DFT results

SrF$_{2}$ (strontium fluoride) in Fm$\bar{3}$m, cleavage along the (211) plane, fluorite phase, cleavage across a 1.18 Å interlayer gap, exposing strontium and fluorine on each face by r²SCAN (remark: on a k-mesh that may miss the band edges) => calculated E$_{g}$ (rigid opening δ = 0.15 Å) 7.52 eV, calculated E$_{g}$ (rigid opening δ = 0.3 Å) 7.33 eV, calculated E$_{g}$ (rigid opening δ = 0.45 Å) 7.10 eV, calculated E$_{g}$ (rigid opening δ = 0.6 Å) 6.87 eV, calculated E$_{g}$ (rigid opening δ = 0.68 Å) 6.74 eV, calculated E$_{g}$ (rigid opening δ = 0.8 Å) 6.55 eV
LiTaO$_{3}$ (lithium tantalate) in R3c, (01$\bar{1}$2) cleavage with H occupying interstitial sites on the fracture plane, LiNbO$_{3}$ structure type, H coverage 7.12 nm⁻² (2 per primitive cell of the plane), neutral supercell, cut at a 1.03 Å interplanar gap, Li and O terminations by r²SCAN (remark: on a k-mesh that may miss the band edges) => calculated E$_{g}$ (rigid opening δ = 0.25 Å) 2.48 eV, calculated E$_{g}$ (rigid opening δ = 0.45 Å) 2.35 eV, calculated E$_{g}$ (rigid opening δ = 0.65 Å) 2.23 eV, calculated E$_{g}$ (rigid opening δ = 0.9 Å) 2.12 eV, calculated E$_{g}$ (rigid opening δ = 1.4 Å) 1.97 eV, calculated E$_{g}$ (rigid opening δ = 2.2 Å) 1.90 eV
ZnTe (zinc telluride) in F$\bar{4}$3m, cleavage along the (110) plane, separated between two adjacent mixed Zn–Te layers, originally 2.16 Å apart by r²SCAN (remark: on a k-mesh that may miss the band edges) => calculated E$_{g}$ (rigid opening δ = 1.4 Å) 1.42 eV, calculated E$_{g}$ (rigid opening δ = 1.9 Å) 1.37 eV, calculated E$_{g}$ (rigid opening δ = 2.6 Å) 1.35 eV, calculated E$_{g}$ (rigid opening δ = 3.6 Å) 1.37 eV